Relaxed structures from a DFT study of the aqueous equilibrium [Ce(C2H3O2)2(H2O)6]⁺ ⇌ [Ce(C2H3O2)2(OH)(H2O)3] + 2 H2O + H⁺; ligand, in any protonation state: acetate

They can include metastable forms and fragments. Learned potentials proposed many of the starting structures.

A dissolved species (4 C, 1 Ce, 13 H and 8 O atoms, doublet), relaxed in B3LYP-D4 in a continuum of water:
26
pbc="F F F"
Ce 0.257 0.679 -0.745
O 2.59 1.099 0.262
C 2.135 1.418 1.406
C 3.09 1.762 2.522
O 0.882 1.417 1.622
H 2.608 2.401 3.273
H 3.393 0.822 3.012
H 3.995 2.244 2.127
O -1.907 0.128 0.365
C -2.57 -0.958 0.389
C -3.833 -1.009 1.218
O -2.23 -1.984 -0.274
H -3.798 -0.288 2.046
H -4.01 -2.024 1.6
H -4.681 -0.742 0.565
O -1.114 -0.74 -2.474
O 0.531 -1.83 0.083
O 1.952 -0.136 -2.551
O -0.124 2.639 -1.67
H -1.554 -1.358 -1.84
H -0.602 -1.301 -3.077
H -0.401 -2.12 -0.057
H 1.068 -2.397 -0.492
H 2.869 -0.186 -2.237
H 1.772 -1.002 -2.949
H -0.319 3.466 -2.124

A dissolved species (4 C, 1 Ce, 11 H and 7 O atoms, doublet), relaxed in B3LYP-D4 in a continuum of water:
23
pbc="F F F"
Ce -0.47 -0.581 -0.305
O -0.909 -0.754 2.238
C -1.746 0.202 2.239
C -2.36 0.66 3.538
O -2.045 0.798 1.154
H -1.68 1.4 3.993
H -3.331 1.145 3.369
H -2.464 -0.179 4.239
O -0.088 1.096 -2.198
C 0.98 0.547 -2.62
C 1.752 1.18 -3.751
O 1.42 -0.51 -2.071
H 1.099 1.795 -4.384
H 2.524 1.834 -3.312
H 2.262 0.413 -4.352
O -1.919 -1.996 -1.158
O 1.354 1.043 0.76
O 1.135 -2.444 0.498
H 2.051 -2.371 0.183
H -2.542 -2.638 -1.514
H 1.564 0.856 1.689
H 2.209 1.032 0.302
H 1.204 -2.526 1.463

A dissolved species (4 C, 1 Ce, 19 H and 11 O atoms, doublet), relaxed in B3LYP-D4 in a continuum of water:
35
pbc="F F F"
Ce 0.77 0.262 -0.426
O -1.174 1.253 -1.776
C -2.186 0.81 -2.408
C -3.088 1.832 -3.069
O -2.469 -0.416 -2.492
H -2.488 2.518 -3.686
H -3.862 1.356 -3.683
H -3.571 2.438 -2.284
O 0.763 -1.47 1.645
C -0.171 -2.186 2.13
C 0.182 -3.189 3.206
O -1.378 -2.069 1.767
H 0.108 -2.68 4.182
H 1.213 -3.549 3.089
H -0.522 -4.032 3.208
O 0.346 2.926 -0.393
O 3.025 1.709 -0.652
O -1.423 0.594 1.122
O 2.916 -1.29 0.107
O 1.473 -0.138 -2.549
O 1.571 1.135 2.042
O -0.732 -1.762 -0.995
H 0.849 -0.52 -3.182
H -0.454 2.791 -0.943
H 3.697 1.542 0.027
H -1.159 -1.968 -0.138
H 2.487 -1.639 0.915
H -1.572 -0.354 1.364
H 2.524 1.303 2.097
H -1.435 -1.331 -1.563
H 3.707 -0.82 0.414
H 0.021 3.244 0.464
H -2.156 0.829 0.534
H 2.74 2.625 -0.502
H 1.449 0.246 2.425

A dissolved species (4 C, 1 Ce, 9 H and 6 O atoms, doublet), relaxed in B3LYP-D4 in a continuum of water:
20
pbc="F F F"
Ce 0.48 0.678 0.502
O 1.558 -0.156 -1.639
C 1.975 -1.245 -1.129
C 2.778 -2.209 -1.963
O 1.741 -1.504 0.094
H 3.843 -1.936 -1.867
H 2.656 -3.238 -1.6
H 2.502 -2.136 -3.023
O -1.482 1.56 -0.837
C -2.372 1.101 -0.049
C -3.828 1.355 -0.342
O -2.032 0.46 0.993
H -4.01 1.373 -1.426
H -4.088 2.348 0.061
H -4.467 0.606 0.145
O 1.848 2.227 1.296
O 0.317 -0.423 2.828
H 1.624 3.01 1.82
H -0.208 -1.237 2.883
H 1.164 -0.636 3.253

A dissolved species (4 C, 1 Ce, 15 H and 9 O atoms, doublet), relaxed in B3LYP-D4 in a continuum of water:
29
pbc="F F F"
Ce -0.53 0.096 0.018
O 1.109 1.867 -0.621
C 2.062 1.872 -1.464
C 2.811 3.171 -1.667
O 2.388 0.854 -2.143
H 3.028 3.641 -0.696
H 3.739 3.02 -2.232
H 2.16 3.863 -2.228
O -1.131 -2.398 0.077
C -1.86 -2.333 1.118
C -2.544 -3.58 1.622
O -2.036 -1.227 1.713
H -3.49 -3.7 1.067
H -2.781 -3.498 2.691
H -1.927 -4.469 1.43
O 0.919 0.018 2.257
O -1.33 1.99 1.636
O -0.029 -0.432 -2.536
O -2.414 0.786 -1.03
O 1.867 -1.158 -0.289
H -0.605 0.075 -3.128
H -3.166 1.162 -0.551
H -2.292 2.078 1.731
H 2.217 -0.577 -1.005
H 0.5 -0.472 2.983
H 0.859 -0.006 -2.6
H 1.794 -2.039 -0.687
H 1.675 -0.529 1.988
H -0.991 1.924 2.543

A dissolved species (4 C, 1 Ce, 19 H and 11 O atoms, doublet), relaxed in B3LYP-D4 in a continuum of water:
35
pbc="F F F"
Ce 0.267 0.037 0.301
O 0.373 -2.072 -0.999
C 0.771 -3.266 -0.798
C 0.234 -4.337 -1.725
O 1.561 -3.59 0.13
H -0.829 -4.504 -1.485
H 0.777 -5.284 -1.61
H 0.284 -3.996 -2.77
O -0.322 2.48 0.071
C -1.237 3.082 -0.57
C -1.362 4.579 -0.389
O -2.061 2.481 -1.325
H -1.872 5.045 -1.243
H -1.967 4.762 0.515
H -0.377 5.039 -0.232
O -0.274 0.563 -2.269
O 1.89 1.651 1.933
O 2.124 -1.378 1.457
O 2.488 0.535 -0.991
O -0.336 0.409 2.613
O -1.021 -1.993 1.818
O -2.327 0.056 -0.085
H -0.334 -2.629 2.066
H -2.427 0.927 -0.544
H 3.275 0.148 -0.574
H 1.646 2.536 1.621
H -0.683 -0.206 -2.694
H -1.08 1.008 2.771
H 1.966 -2.274 1.031
H -0.875 -1.202 2.408
H -2.837 0.128 0.736
H 2.487 0.19 -1.898
H 1.109 1.355 2.477
H -1 1.22 -2.157
H 1.971 -1.501 2.406

A dissolved species (4 C, 1 Ce, 13 H and 8 O atoms, doublet), relaxed in B3LYP-D4 in a continuum of water:
26
pbc="F F F"
Ce 0.183 -0.573 -0.698
O -0.602 -0.294 1.777
C -1.725 0.225 1.482
C -2.664 0.659 2.583
O -2.081 0.36 0.271
H -2.126 0.824 3.526
H -3.404 -0.143 2.74
H -3.211 1.566 2.29
O 2.28 0.577 0.285
C 1.971 1.716 -0.181
C 2.852 2.911 0.089
O 0.905 1.868 -0.86
H 3.841 2.606 0.454
H 2.365 3.533 0.858
H 2.951 3.525 -0.818
O 1.349 -1.392 -2.459
O -1.46 -2.633 -0.664
O -1.367 0.113 -2.693
O 1.428 -2.509 0.569
H -2.386 -2.408 -0.842
H 1.265 -2.482 1.526
H 2.139 -1.948 -2.485
H -2.308 0.21 -2.48
H -1.338 -0.467 -3.47
H 2.394 -2.49 0.481
H -1.251 -3.353 -1.279

A dissolved species (4 C, 1 Ce, 11 H and 7 O atoms, doublet), relaxed in B3LYP-D4 in a continuum of water:
23
pbc="F F F"
Ce -0.296 0.01 -0.704
O -2.44 0.089 0.751
C -2.334 -1.126 1.101
C -3.388 -1.753 1.979
O -1.356 -1.831 0.69
H -4.155 -2.199 1.324
H -2.959 -2.556 2.594
H -3.874 -0.999 2.611
O 2.015 1.079 -1.188
C 2.632 -0.022 -1.048
C 4.123 -0.086 -1.265
O 1.994 -1.085 -0.755
H 4.578 -0.856 -0.627
H 4.301 -0.369 -2.316
H 4.591 0.891 -1.088
O -1.177 -0.373 -2.682
O -0.838 2.558 -0.796
O 0.561 0.707 1.715
H -0.118 1.064 2.308
H -0.065 3.13 -0.661
H -1.591 -0.476 -3.546
H 1.284 1.353 1.738
H -1.487 2.853 -0.137

A dissolved species with 12 outer waters (4 C, 1 Ce, 37 H and 20 O atoms, doublet), relaxed in B3LYP-D4 in a continuum of water:
62
pbc="F F F"
Ce 0.144 0.012 -1.34
O -0.585 1.423 0.79
C -1.742 1.746 0.372
C -2.723 2.394 1.308
O -2.079 1.478 -0.823
H -2.205 2.958 2.094
H -3.302 1.586 1.788
H -3.425 3.037 0.762
O 2.223 1.332 -0.55
C 1.915 2.398 -1.177
C 2.765 3.627 -0.995
O 0.891 2.418 -1.922
H 3.827 3.37 -1.127
H 2.64 3.985 0.04
H 2.477 4.423 -1.693
O 1.555 -0.842 -2.903
O -1.656 -1.649 -0.312
O -1.484 -0.613 -3.281
O 1.263 -1.705 0.236
H -2.545 -1.436 -0.69
H 0.942 -1.428 1.13
H 2.513 -0.962 -2.759
H -2.392 -0.754 -2.969
H -1.135 -1.511 -3.516
H 2.252 -1.71 0.285
H -1.388 -2.543 -0.617
O 0.19 -0.587 2.502
H -0.634 -1.082 2.698
H -0.124 0.18 1.97
O 0.958 3.032 2.503
H 1.464 2.343 2.979
H 0.376 2.518 1.904
O 4.393 -1.159 -2.336
H 4.321 -1.371 -1.376
H 4.787 -1.947 -2.737
O 3.974 -1.589 0.359
H 4.083 -0.719 0.838
H 4.464 -2.249 0.872
O 3.993 0.862 1.432
H 3.447 0.826 2.248
H 3.368 1.159 0.724
O 0.022 -2.871 -3.646
H 0.715 -2.175 -3.426
H -0.07 -3.359 -2.802
O -2.328 -1.797 2.329
H -2.398 -2.726 2.597
H -2.064 -1.82 1.373
O 2.274 0.764 3.634
H 2.502 0.59 4.559
H 1.526 0.159 3.413
O -0.092 -3.808 -0.953
H 0.521 -3.207 -0.467
H -0.044 -4.665 -0.505
O -4.839 -0.781 1.616
H -4.006 -1.171 1.969
H -5.52 -1.451 1.778
O -4.038 -0.555 -1.042
H -4.424 -0.624 -0.136
H -3.522 0.276 -1.018
O -3.937 2.972 -2.226
H -4.791 2.547 -2.06
H -3.296 2.447 -1.694

A dissolved species with 12 outer waters (4 C, 1 Ce, 37 H and 20 O atoms, doublet), relaxed in B3LYP-D4 in a continuum of water:
62
pbc="F F F"
Ce 0.663 -0.073 -0.208
O 0.178 0.365 2.368
C -1.021 0.733 2.183
C -1.89 1.111 3.354
O -1.509 0.754 1.008
H -1.285 1.382 4.228
H -2.508 0.235 3.612
H -2.569 1.931 3.083
O 2.848 1.386 -0.2
C 2.238 2.487 -0.041
C 3.006 3.772 0.111
O 0.967 2.496 0.021
H 4.001 3.694 -0.346
H 3.132 3.965 1.19
H 2.446 4.614 -0.318
O 1.704 -1.137 -2.039
O -0.969 -2.063 -0.274
O -0.715 0.865 -2.093
O 1.929 -1.886 1.151
H -1.846 -1.843 -0.686
H 1.512 -2.094 2.024
H 1.281 -1.996 -2.207
H -1.686 0.98 -2.206
H -0.305 0.707 -2.975
H 2.15 -2.743 0.716
H -0.567 -2.79 -0.815
O 0.985 0.275 -4.143
H 1.329 -0.31 -3.394
H 0.717 -0.336 -4.845
O 0.59 -2.113 3.528
H -0.226 -2.524 3.154
H 0.441 -1.155 3.373
O -1.662 -3.022 2.215
H -1.78 -3.981 2.139
H -1.421 -2.72 1.305
O 0.358 -3.934 -1.727
H -0.039 -4.798 -1.914
H 1.203 -4.12 -1.251
O -3.421 1.211 -2.04
H -3.394 1.884 -1.308
H -3.957 1.591 -2.752
O -3.42 -1.427 -1.237
H -3.716 -1.972 -1.981
H -3.482 -0.496 -1.558
O -3.014 2.795 0.105
H -2.296 3.439 -0.117
H -2.526 2.04 0.523
O 2.728 -4.031 -0.369
H 3.234 -4.789 -0.04
H 3.378 -3.425 -0.819
O -0.857 4.442 -0.388
H -0.774 4.718 -1.313
H -0.124 3.788 -0.25
O 4.408 -0.589 0.964
H 4.046 0.246 0.605
H 3.593 -1.086 1.199
O 4.152 -2.041 -1.509
H 3.262 -1.643 -1.753
H 4.411 -1.547 -0.702
O -4.583 3.947 2.061
H -5.289 3.311 2.245
H -4.038 3.517 1.358

A dissolved species with 12 outer waters (4 C, 1 Ce, 37 H and 20 O atoms, doublet), relaxed in B3LYP-D4 in a continuum of water:
62
pbc="F F F"
Ce -0.12 1.799 0.351
O 2.188 1.268 1.463
C 1.924 1.889 2.545
C 2.923 1.88 3.668
O 0.806 2.477 2.671
H 2.693 2.647 4.418
H 2.886 0.888 4.148
H 3.939 2.018 3.271
O -2.311 1.468 1.48
C -3.161 0.528 1.402
C -4.284 0.473 2.411
O -3.091 -0.384 0.521
H -4.057 -0.329 3.133
H -5.229 0.21 1.915
H -4.387 1.421 2.955
O -1.696 0.733 -1.503
O -0.273 -0.825 0.763
O 1.328 1.004 -1.621
O -0.283 3.835 -0.448
H -2.311 0.254 -0.886
H -1.233 0.036 -1.996
H -1.239 -0.946 0.657
H 0.136 -1.204 -0.052
H 2.289 1.145 -1.422
H 1.217 0.027 -1.595
H -0.346 4.676 -0.915
O 3.913 1.107 -0.767
H 4.003 0.134 -0.863
H 3.547 1.224 0.134
O -3.027 -2.846 -0.845
H -2.14 -3.234 -0.658
H -3.1 -2.062 -0.264
O -2.782 -1.838 -3.376
H -3.181 -0.955 -3.354
H -2.891 -2.187 -2.452
O 3.638 -1.726 -0.876
H 4.324 -2.388 -1.046
H 3.518 -1.701 0.113
O 0.845 -2.415 2.699
H 0.677 -3.341 2.466
H 0.344 -1.886 2.03
O -0.512 -3.978 -0.52
H 0.084 -3.264 -0.846
H -0.275 -4.09 0.413
O 3.228 -1.327 1.756
H 2.925 -0.395 1.688
H 2.444 -1.803 2.117
O 0.351 1.233 -4.238
H -0.518 1.681 -4.132
H 0.757 1.283 -3.345
O -0.087 -1.511 -3.91
H -1.054 -1.625 -3.74
H 0.029 -0.55 -4.098
O 0.024 3.938 4.858
H 0.332 3.387 4.099
H -0.079 3.311 5.589
O 0.958 -1.817 -1.464
H 1.937 -1.933 -1.428
H 0.655 -1.772 -2.413
O -2.149 2.415 -3.637
H -2.17 1.845 -2.834
H -2.878 2.098 -4.191

A dissolved species with 12 outer waters (4 C, 1 Ce, 37 H and 20 O atoms, doublet), relaxed in B3LYP-D4 in a continuum of water:
62
pbc="F F F"
Ce 0.052 0.305 0.133
O 2.401 1.17 0.981
C 1.904 1.916 1.886
C 2.812 2.743 2.753
O 0.645 1.965 2.031
H 2.282 3.134 3.631
H 3.684 2.15 3.061
H 3.182 3.59 2.152
O -2.114 0.033 1.318
C -2.708 -1.035 1.69
C -3.956 -0.881 2.525
O -2.281 -2.183 1.383
H -3.711 -0.321 3.441
H -4.392 -1.852 2.788
H -4.693 -0.282 1.967
O -1.319 -1.492 -1.156
O 0.467 -1.516 1.962
O 1.77 -1.032 -1.228
O -0.587 2.089 -1.144
H -1.642 -2.062 -0.427
H -0.802 -2.027 -1.799
H -0.319 -2.084 1.845
H 1.255 -2.035 1.656
H 2.42 -0.362 -1.557
H 1.371 -1.492 -2.011
H -1.037 2.868 -0.758
O 1.233 -4.415 -4.628
H 2.149 -4.654 -4.414
H 0.723 -5.219 -4.439
O 4.441 -0.528 1.687
H 3.789 0.16 1.414
H 5.196 -0.41 1.09
O -0.174 0.11 -4.506
H -0.438 0.171 -5.436
H -0.988 0.333 -3.975
O -2.926 2.544 2.137
H -2.28 2.757 2.849
H -2.685 1.63 1.852
O -2.191 0.686 -2.792
H -1.659 1.302 -2.211
H -2.17 -0.145 -2.278
O -0.869 3.174 3.916
H -0.221 2.752 3.296
H -0.836 2.636 4.721
O 3.3 1.167 -1.731
H 3.098 1.392 -0.802
H 2.581 1.602 -2.259
O 1.199 2.228 -3.13
H 0.528 2.267 -2.388
H 0.843 1.532 -3.72
O -1.995 4.213 0.181
H -2.751 4.541 -0.327
H -2.387 3.625 0.878
O -3.345 -4.498 2.36
H -2.704 -5.176 2.099
H -2.973 -3.652 2.006
O 2.734 -2.582 0.863
H 2.45 -2.143 0.029
H 3.415 -1.963 1.214
O 0.369 -2.233 -3.174
H 0.189 -1.498 -3.806
H 0.673 -3.01 -3.699

A dissolved species with 12 outer waters (4 C, 1 Ce, 39 H and 21 O atoms, doublet), relaxed in B3LYP-D4 in a continuum of water:
65
pbc="F F F"
Ce 0.256 -0.592 -0.107
O 0.093 -0.903 2.478
C -1.002 -0.268 2.621
C -1.462 0.126 3.998
O -1.67 0.062 1.598
H -1.243 -0.672 4.721
H -2.531 0.372 4.006
H -0.892 1.02 4.304
O 2.309 0.8 0.784
C 1.681 1.904 0.796
C 2.41 3.177 1.132
O 0.447 1.923 0.502
H 3.007 3.038 2.045
H 1.714 4.016 1.256
H 3.11 3.403 0.312
O 0.623 -1.723 -2.201
O -1.347 -2.679 0.029
O -1.829 0.051 -1.532
O 2.037 -2.33 0.468
H -2.278 -2.497 0.339
H 1.569 -3.144 0.769
H 1.18 -2.514 -2.215
H -2.745 0.098 -1.166
H -1.869 -0.532 -2.328
H 2.719 -2.147 1.167
H -1.439 -3.013 -0.877
O 1.369 0.806 -2.2
H 1.242 -0.088 -2.6
H 0.646 1.379 -2.551
O -0.907 2.212 -2.946
H -1.043 1.885 -3.865
H -1.341 1.516 -2.396
O -4.307 0.284 -0.403
H -4.067 1.095 0.122
H -5.073 0.518 -0.948
O -1.377 3.691 -0.444
H -0.636 3.156 -0.069
H -1.377 3.445 -1.387
O -3.231 2.238 1.098
H -2.639 1.514 1.415
H -2.653 2.788 0.52
O -1.184 0.796 -5.332
H -1.289 -0.059 -4.847
H -2.007 0.907 -5.831
O -3.853 -2.137 0.84
H -4.109 -1.288 0.407
H -4.507 -2.786 0.539
O 3.909 -1.873 2.399
H 4.372 -1.076 2.053
H 3.33 -1.538 3.125
O 0.391 -4.374 1.332
H 0.425 -5.22 0.862
H -0.345 -3.873 0.907
O 3.965 1.705 -2.057
H 3.031 1.399 -2.144
H 4.25 1.884 -2.964
O 4.921 0.495 1.311
H 3.979 0.694 1.065
H 5.381 0.384 0.465
O -1.382 -1.446 -3.755
H -1.82 -2.282 -3.969
H -0.545 -1.676 -3.206
O 2.081 -1.009 4.291
H 1.304 -0.939 3.678
H 2.249 -0.102 4.588

A dissolved species with 12 outer waters (4 C, 1 Ce, 39 H and 21 O atoms, doublet), relaxed in B3LYP-D4 in a continuum of water:
65
pbc="F F F"
Ce 0 -0.268 -0.349
O -0.482 -0.192 2.245
C -1.578 0.439 2.145
C -2.278 0.945 3.378
O -2.066 0.677 0.998
H -3.368 0.931 3.24
H -1.972 1.993 3.536
H -1.993 0.364 4.265
O 2.117 0.959 0.618
C 1.586 2.12 0.666
C 2.396 3.274 1.19
O 0.395 2.277 0.278
H 2.689 3.061 2.23
H 1.833 4.214 1.148
H 3.323 3.362 0.603
O 0.642 -1.753 -2.082
O -1.761 -2.211 -0.073
O -1.84 0.216 -2.159
O 1.44 -2.092 0.855
H -2.717 -1.939 0.017
H 0.828 -2.701 1.339
H 1.084 -2.574 -1.827
H -2.781 0.38 -1.905
H -1.841 -0.575 -2.759
H 2.034 -1.691 1.533
H -1.719 -2.741 -0.885
O 1.315 0.906 -2.367
H 1.326 0.039 -2.816
H 0.687 1.469 -2.87
O -0.807 2.401 -3.352
H -1.309 1.609 -3.027
H -1.072 2.531 -4.275
O -3.461 2.83 0.145
H -2.975 2.098 0.6
H -2.746 3.311 -0.337
O -1.248 4.007 -1.093
H -1.154 3.57 -1.968
H -0.596 3.526 -0.535
O 1.156 -0.89 4.329
H 0.487 -0.621 3.657
H 1.984 -0.925 3.812
O -4.326 -1.453 0.173
H -4.953 -2.106 -0.172
H -4.446 -0.651 -0.391
O -1.46 -2.061 -3.554
H -1.222 -1.959 -4.487
H -0.582 -2.026 -3.036
O 3.283 -0.735 2.432
H 4.052 -1.097 1.931
H 2.984 0.033 1.896
O 5.232 -1.658 0.668
H 5.085 -0.85 0.123
H 4.677 -2.341 0.227
O -4.389 0.818 -1.382
H -5.06 1.044 -2.042
H -4.173 1.656 -0.889
O 3.411 -3.437 -0.524
H 2.639 -2.993 -0.097
H 3.334 -3.219 -1.465
O -0.542 -3.602 1.961
H -1.115 -3.202 1.265
H -0.516 -4.549 1.756
O 4.539 0.676 -0.684
H 3.672 0.815 -0.236
H 4.314 0.557 -1.619
